Computed values

N-substituted 2H-MoTe2 (P63/mmc, 2.08% of Te replaced, N_N = 5.4×10²⁰ cm⁻³), bulk layered crystal, periodic array of neutral dopants, at the undoped r2SCAN+rVV10 lattice, no spin-orbit coupling / TASK on r2SCAN+rVV10 geometries (remark: not checked against measurements) / computed host Eg without dopants 1.085 eV
Al(CH3NC(CH3)NCH3)* → Al* + CH3NC(CH3)NCH3* on RuAl(110) (mixed Al/Ru termination), Me-amd: N,N'-dimethylacetamidinate / harmonic transition-state theory on r2SCAN+rVV10//rev-vdW-DF2 (remark: the same calculation in rev-vdW-DF2 missed its lab check on barriers; DFT didn't follow the whole path; the slab's lower magnetic state isn't used) / log10 of the forward rate constant in s⁻¹ at 200 °C 2.6 / log10 of the forward rate constant in s⁻¹ at 300 °C 3.9 / log10 of the forward rate constant in s⁻¹ at 400 °C 4.8 / log10(k_rev/s⁻¹) at 300 °C, per site at unit coverages 8.6
4H-SiC in P63mc, K on C's site, 4H polytype, hexagonal (h) C site, charge +1, 2 unpaired electrons, no free-carrier scattering, 1e20 defects/cm³ / HSE06 (partly with r2SCAN force constants) + T-matrix and Boltzmann transport (remark: the same calculation in r2SCAN missed its lab check on dopants that give free carriers; leaves out scattering by the defect's spin or reorientation; from a small supercell, whose images affect the defect strongly) / average defect scattering rate of 2 THz phonons from mass contrast alone 0.070 ns⁻¹ / average defect scattering rate of 3 THz phonons from mass contrast alone 0.39 ns⁻¹ / average defect scattering rate of 4 THz phonons from mass contrast alone 1.4 ns⁻¹ / average defect scattering rate of 6 THz phonons from mass contrast alone 12 ns⁻¹ / average defect scattering rate of 8 THz phonons from mass contrast alone 65 ns⁻¹ / average defect scattering rate of 12 THz phonons from mass contrast alone 28 ns⁻¹
elementary step SiH2Cl2* → SiHCl2* + H* on the Si termination of TaSi2(10-12) at 6.5 nm⁻² I precoverage, 1.53 nm² cell / harmonic transition-state theory on rev-vdW-DF2 (remark: this method missed its lab check on clean surfaces' barriers; the surface itself rearranges; the layer rearranges into a higher form than its reference, and a lower one may exist; an adsorbed state may be short-lived; the barrier may be too high, as the path starts above the reactants' lowest state; the search may have missed a lower arrangement of the layer) / log10(k_rev/s⁻¹) at 300 °C, per site at unit coverages -3.4
C-doped InN (P63mc, 6.25% of In sites substituted, 2.0×10²¹ cm⁻³), periodic array of neutral dopants, at the undoped r2SCAN lattice, site symmetry m, no spin-orbit coupling / LAK on r2SCAN geometries (remark: not checked against measurements; the host is distorted throughout the cell) / εF − εc for the undoped host with a jellium background at matched electron concentration 2.031 eV
low-density a-InGaZnO4 (ρ = 5.24 g/cm³), O atom (neighbours Zn at 1.84 Å (which has 3 O), Ga at 1.85 Å (4 O), Zn at 1.89 Å (3 O); 2.8 Å from the defect) at an O vacancy (charge +2; the missing O was bonded to 1 In and 3 Zn; nearest metals In at 2.2 Å, Zn at 2.3 Å, Zn at 2.4 Å, Zn at 2.5 Å and Ga at 3.6 Å) / r2SCAN with a full core hole (remark: such values missed their lab check; a learned potential made the glass; includes a lasting rearrangement of the glass) / shift in the O K-edge absorption threshold with respect to the same atom without the defect -0.01 eV / centre-of-gravity shift of the O K-edge absorption spectrum with respect to the same atom in the defect-free cell 0.10 eV
amorphous indium-zinc oxide (1:5 In:Zn), Zn atom (bonded to 4 O; 3.75 Å from the defect) at interstitial H (charge +1; as a hydroxyl; nearest metals Zn at 2.4 Å, Zn at 2.4 Å, Zn at 2.6 Å, Zn at 2.6 Å and In at 2.7 Å) / HSE06 on r2SCAN geometries (remark: such values missed their lab check; a learned potential made the glass) / ⁶⁷Zn quadrupolar coupling constant C_Q 10.4 MHz
amorphous gallium-zinc oxide (1:1 Ga:Zn), Zn atom (bonded to 4 O at 1.93 to 2.03 Å), defect-free, quenched sample 8 / r2SCAN with semicore states (remark: such values missed their lab check; a learned potential made the glass) / ⁶⁷Zn quadrupolar coupling constant C_Q 22.4 MHz
atomic H on acac-precovered Mo(110) (2.3 acac/nm²), 1.75 nm² cell, acac: acetylacetonate / r2SCAN+rVV10//rev-vdW-DF2 (remark: the same calculation in rev-vdW-DF2 missed its lab check on clean surfaces; the layer has a lower arrangement that the search missed; the clean surface's cell may differ in width) / change in adsorption energy relative to the clean surface (positive = weaker binding) -0.07 eV
amorphous 1:3:6 indium-gallium-zinc oxide, O atom (bonded to 1 In and 3 Zn at 1.98 to 2.18 Å), defect-free, quenched sample 8 / r2SCAN with semicore states (remark: such values missed their lab check; a learned potential made the glass) / ¹⁷O NMR quadrupolar coupling parameter C_Q 4.88 MHz
SiCl4* on Si-terminated RhSi(011) (MnP prototype, b < a < c) at a preadsorbed Rh coverage of 20.2 nm⁻², 1.58 nm² cell / RPBE//rev-vdW-DF2 (remark: the same calculation in rev-vdW-DF2 missed its lab check on clean surfaces; it binds differently on the clean surface) / change in adsorption energy relative to the clean surface (positive = weaker binding) 0.00 eV
Si(100)-(2×1), with one H on each dimer atom, band of the Mo-N stretch of N bonded to two C and Mo (mixed with the skeletal bend at Mo bonded to three N and Si; symmetric N-C stretch of CH3 bonded to N; one mode per cell) at the reacting site after the step Si-H* + Mo(NtBu)2(NMe2)2 → Si-Mo(NtBu)2(NMe2)* + HNMe2, 1.2 nm² cell / r2SCAN+rVV10 (remark: not checked against measurements; the product may have lower forms) / IR intensity per cell with the field normal to the surface 0.2 km/mol
quartz (SiO2) in P3_221, No. 154, defect pair of a Ga atom occupying a Si lattice site and a Ga atom occupying a Si lattice site, charge -1, spin 1/2, about C1 symmetry, nucleus: Si with 4 O at 1.59 to 1.62 Å, 3.4 Å from the atom with the most spin / r2SCAN on HSE06 geometries / Voronoi atomic spin population ρ 0.000 electrons
a 2-atom Nb cluster on θ-TaN(0001), with a full layer of NH in the places of the next N, lowest form found, unreacted with the surface / RPBE (remark: the same calculation in r2SCAN+rVV10 missed its lab check; rests on an intact structure that is metastable against reacting with the surface; an idealized termination) / Eb/n relative to isolated adatoms (positive = attractive) -0.25 eV / E_detach (one atom to an isolated adatom) -0.49 eV / energy per metal atom referenced to the bulk phase of the metal 2.22 eV / Eb/n relative to isolated gas-phase atoms (positive = bound) 4.16 eV
amorphous 3:2:1 indium-gallium-zinc oxide, O atom (bonded to 2 In and 2 Ga; 2.72 Å from the defect) at an O vacancy (charge 0; the missing O was bonded to 1 In, 1 Ga and 2 Zn; nearest metals In at 1.7 Å, Zn at 1.9 Å, Zn at 2.2 Å, Ga at 2.6 Å and In at 3.6 Å) / LAK on r2SCAN geometries (remark: such values missed their lab check; a learned potential made the glass; includes a lasting rearrangement of the glass; the sign means little, as η is near 1) / ¹⁷O NMR quadrupolar coupling parameter C_Q -3.93 MHz
Si-O bond breaking by F⁻(aq) in SiO2 modeled as a SiF3-OSiH3 cluster, 2 further explicit waters, etchant at 1 mol/L, associative path / r2SCAN-D4/SMD//B3LYP-D4 (remark: this method missed its lab check; the change with temperature is unreliable) / log10(k_Eyring/s⁻¹) per bond at 80 °C with 1 mol/L etchant 6.9
gas-phase dissociative ionization e⁻ + MgCp(SiMe3) → Mg(SiMe3) + Cp⁺ + 2 e⁻ / ωB97M-V//ωB97X-D3(BJ) (remark: not checked against measurements) / 0 K thermochemical limit for the reaction 11.99 eV
HN(CH3)2 on Al-terminated D0₂₃-ZrAl3(110) / rev-vdW-DF2 (remark: this method missed its lab check on binding energies) / Gibbs free energy change on adsorption (harmonic) at 200 °C and 10 Pa 0.04 eV / Gibbs free energy change on adsorption (harmonic) at 300 °C and 10 Pa 0.29 eV / Gibbs free energy change on adsorption (harmonic) at 400 °C and 10 Pa 0.53 eV
the reaction OCFO* → CFO* + O* on Cu(111) / harmonic transition-state theory on r2SCAN+rVV10//rev-vdW-DF2 (remark: the same calculation in rev-vdW-DF2 missed its lab check on barriers) / log10 of the forward rate constant in s⁻¹ at 200 °C -7.5 / log10 of the forward rate constant in s⁻¹ at 300 °C -4.0 / log10 of the forward rate constant in s⁻¹ at 400 °C -1.5 / log10(k_rev/s⁻¹) at 300 °C, per site at unit coverages 6.1
wurtzite Al0.67Sc0.33N(0001) capacitor with short-circuited Pt(111) electrodes, 8 cation planes thick, ordered alloy with zigzag chains of the rarer cation, fcc Pt strained to fit the film, single domain, with 1/3 O added for each outermost cation at its top interface, polarized away from the top interface / RPBE on r2SCAN+rVV10 geometries (remark: not checked against measurements; an interface reacted) / out-of-plane electric field in the film (negative when opposite to the polarization) 3.7 MV/cm
thermal ALD of TiSi2 on Si-terminated C54-TiSi2(111) from Ti(N(CH3)2)3Cp, then SiCl4, then H2, doses: 10 Pa for 2 s then 100 Pa for 10 s then 100 Pa for 10 s, with 5 s purges / a mean-field microkinetic model on optB88-vdW//rev-vdW-DF2 (worse than guessing on published processes) (remark: this model missed its lab check; the model has no sink for the precursor's carbon, so any that stays limits growth; saturation is unsure, as dense layers rebuild the surface; no growth of TiSi2, with solid SiC favoured; that may be false, as this functional puts deposition too far uphill) / net Si GPC at 400 °C -0.0082 atoms/nm² / net Ti GPC at 400 °C -0.0054 atoms/nm²
glassy HfSiO4, reaction Si-O + NH3 → Si-NH2 + H-O of one molecule with one Si-O bond, at one 1.59 Å bond picked for a low product, with the attacked Si bonded to 4 O, and the leaving O to 1 Si and 1 Hf at an angle of 103° to the bond / r2SCAN+rVV10 (remark: a learned potential made the glass) / change in zero-point energy on forming the prereaction complex from the gas-phase molecule and the empty glass 0.16 eV
thermal ALD of Pt on Pt(111) from Pt(CH3)3Cp, then CH3CH2I, then H2, doses: 10 Pa for 2 s then 100 Pa for 10 s then 100 Pa for 10 s, with 5 s purges / a mean-field microkinetic model on rev-vdW-DF2 (worse than guessing on published processes) (remark: this model missed its lab check; the precursor already loosens a ligand as it lands; the model has no sink for the precursor's carbon, so any that stays limits growth; by-products leave only because the model's crowding weakens their binding; self-limited growth) / net Pt GPC at 100 °C 0.23 atoms/nm² / net Pt GPC at 400 °C 2.0 atoms/nm²
cubic ordered In0.25Al0.75P in P-43m, No. 215, C interstitial, an ordered alloy, in the growth that favours it most, with chemical potentials relative to the elements of 0 eV for C / r2SCAN with HSE06 band edges (remark: a lower state may be missing; not checked against measurements) / defect formation energy ΔHD,q (q = +2, EF = EV) 2.68 eV / defect formation energy ΔHD,q (q = +1, EF = EV) 2.92 eV / defect formation energy ΔHD,q (q = 0, EF = EV) 4.35 eV / defect formation energy ΔHD,q (q = -1, EF = EV) 5.99 eV / defect formation energy ΔHD,q (q = -2, EF = EV) 8.54 eV / E_form (EF at midgap) 4.12 eV
TiN(111), with a full layer of NH in the places of the next N, Cl atom (in Cl3Si; bonded to Si; accepting 2 H bonds from N; one of 3 alike) of the adsorbed product of the step N-H* + SiCl4 → N-SiCl3* + HCl, coverage 1.08 per nm² / r2SCAN ΔSCF on r2SCAN+rVV10 geometries (remark: its lab check passed, but had no case like this; an idealized termination; the product may have lower forms) / Cl 2p3/2 core-level binding energy (CLBE, Fermi-level reference, aligned to one measured peak) 200.58 eV
Ru(0001), with a quarter layer of O in hcp hollows (2×2), Ti atom (bonded to 4 F, and to O of the surface) of intact adsorbed TiF4, coverage 0.99 per nm² / RPBE ΔSCF on r2SCAN+rVV10 geometries (remark: not checked against measurements; a bond of the surface opens; less sure for a transition metal in a compound) / EB(Ti 2p3/2) + Φ(adsorbate-free surface) − EB(Ti 2p3/2 of Ti bonded to 4 F in gas-phase TiF4) -5.46 eV
gaseous GeCl3(hfac), name: trichloro(hexafluoroacetylacetonato)germane / G0W0@ωB97X-D3(BJ)//ωB97X-D3(BJ) / ionisation energy of occupied level 1, counted from the highest, degenerate levels grouped 10.9 eV / ionisation energy of occupied level 2, counted from the highest, degenerate levels grouped 11.3 eV / ionisation energy of occupied level 3, counted from the highest, degenerate levels grouped 12.2 eV / ionisation energy of occupied level 4, counted from the highest, degenerate levels grouped 12.4 eV / ionisation energy of occupied level 5, counted from the highest, degenerate levels grouped 12.7 eV / ionisation energy of occupied level 6, counted from the highest, degenerate levels grouped 12.9 eV
amorphous gallium-zinc oxide (1:2 Ga:Zn), Zn atom (bonded to 4 O at 1.88 to 2.10 Å) (the higher in coupling of 2 such), defect-free, quenched sample 7 / LAK on r2SCAN geometries (remark: such values missed their lab check; a learned potential made the glass) / ⁶⁷Zn quadrupolar coupling constant C_Q 32.0 MHz
RhCl(PF3)2(a) → Rh(PF3)2(a) + Cl(a) on the Rh(211) surface with a preadsorbed silicon density of 4.5 atoms/nm², 1.78 nm² cell / optB88-vdW//rev-vdW-DF2 (remark: the same calculation in rev-vdW-DF2 missed its lab check on clean surfaces' barriers; the barrier may be far too high, as the path may not begin at the reactant's lowest pose; the barrier may be far too high, as the top wasn't joined to the reactant; no saddle, as the path falls straight to the products) / peak energy of the proposed reaction pathway with respect to the gaseous reactant -3.91 eV
hydrogenated amorphous silicon, with 10% H (modelled as H12Si108), reaction Si-H + NH3 → Si-NH2 + H2 of one molecule with one Si-H bond, at one 1.5 Å bond picked for a low transition state, with the attacked Si bonded to H at 1.50, Si at 2.35, Si at 2.36 and Si at 2.38 Å, and the leaving H to 1 Si, at the transition state / r2SCAN+rVV10 (remark: a learned potential made the glass; other bonds change too; the highest of 2 saddles) / Si(attacked)–H(leaving) distance 2.64 Å / r(Si_attacked–N_molecule) 1.90 Å / interatomic distance between the reacting molecule's N and the migrating H 1.04 Å / r(H···H) between the transferring and leaving atoms 1.60 Å
cubic ZrN in Fm-3m, No. 225, He hopping between interstitial positions / r2SCAN + harmonic transition-state theory (remark: not checked against measurements; most of the impurity would be trapped at vacancies, so a measured diffusivity would be lower) / log₁₀[D(100 °C)/(m² s⁻¹)] -20.4 / log₁₀[D(400 °C)/(m² s⁻¹)] -14.1 / log₁₀[D(800 °C)/(m² s⁻¹)] -11.1 / activation energy for diffusion from the Arrhenius slope at 400 °C 1.05 eV / log10 of the diffusion pre-exponential factor D0 (m²/s) at 400 °C -6.2
β-Ga2O3 in C2/m, Al on Ga's site next to Li on Ga's site, charge +1, spin 3/2, on the Ga site with 4 O at a mean 1.84 Å and the Ga site with 6 O at a mean 2.00 Å, about C1 symmetry, nucleus: O with 1 Al at 1.94 Å, 1 Li at 1.94 Å and 1 Ga at 2.05 Å, with the most spin / DD-PBE0 on HSE06 geometries (remark: the ground state is unsure) / ¹⁷O isotropic hyperfine coupling constant -17.0 MHz / electron–nuclear dipolar coupling constant T for ¹⁷O (A∥ = A_iso + 2T) -44.6 MHz / eQV_zz/h at the ¹⁷O nucleus -15.1 MHz / Voronoi atomic spin population ρ 0.919 electrons